First-principles data

formula; symmetry; system; measured; functional; remark; result
ordered Sr0.5Ca0.5N2; C2; -; -; TASK; -; density of states N(E) averaged over approximately E_F ± 0.2 eV 0.433 states/eV per atom
Cs4TeSeS4; Cm; -; -; DFT (r2SCAN); -; "m_h* (harmonic average over directions) 5.514 m_0; highest zone-center phonon frequency of the computed cell 373.2 cm-1; energy of mixing ΔE_mix (reference states: Cs2SeS2 and Cs2TeS2, both in space group Cmc21) 0.401 meV atom⁻¹"
HfLu2Au; P4/mmm; -; -; MS-B86bl; -; cell volume per atom 23.2 Å³/atom
Sn3Si5GeC3; Cm; (001) in-plane biaxial strain of +3%; -; DFT (r2SCAN); -; lowest zone-center optical phonon frequency (negative if imaginary) 102.2 cm-1
chalcopyrite AgGaS2; I-42d; ε_[001] = +0.75%, uniaxial; unstrained AgGaS2 (chalcopyrite, I-42d): static permittivity 8.37; N12; -; low-frequency dielectric constant 9.3
SrSn2Bi; P4/mmm; -; -; hybrid DFT (HSE06); -; bulk modulus B_0 43 GPa
ZrMn2; I4/mmm; at the lattice parameters of VMn2; -; hybrid DFT (HSE06); -; lowest zone-center optical phonon frequency (negative if imaginary) 236.2 cm-1
Mg4LiAg2; R-3m; at the lattice parameters of Mg4PdAg2; -; DFT (PBEsol); -; "basal-plane resistivity due to electron-phonon scattering at 300 K 4.926 μΩ cm; phonon resistivity ρ_ph parallel to c at T = 300 K 9.180 μΩ cm; dimensionless electron–phonon coupling λ_el-ph 0.223; electron mean free path (EMFP) at 300 K 22.39 nm"
SnPb3Cl4I4; P1; -; -; r2SCAN+rVV10; -; mean interatomic distance between tin and its 7 nearest neighbouring atoms 3.163 Å
CaRh3Ga2; P6/mmm; -; -; DFT (PBEsol); -; formation energy per atom -0.63 eV/atom
Be2Zn3S3Te2; R3m; -; -; r2SCAN+SOC; -; calculated energy band gap 0.77 eV
Mg2NiN2; C2/m; (001) in-plane biaxial strain of +3%; -; hybrid DFT (HSE06); doubtful; calculated minimum direct band gap 1.176 eV
NiFeSe2; P-4m2; -; -; rVV10; "not the ground state; without LO-TO splitting"; ω_max(Γ) 289 cm-1
Sr2GeO4; I4/mmm; (001) in-plane biaxial strain of +2%; -; r2SCAN+D3(BJ)-ATM; -; cell volume per atom 13.2 Å³/atom
ordered PtBr0.5Cl2.5I; Cm; -; -; rVV10; -; "volumetric mass density 5.746 g/cm^3; mean distance to the closest neighbouring atom 2.466 Å; a-axis lattice constant 11.45 Å; length of lattice vector b 7.723 Å; unit cell dimension c 7.911 Å; cell angle beta (conventional cell) 131.9 °"
Rb2TeBr6; I4/m; -; -; DFT-LDA; -; cell volume per atom 32.0 Å³/atom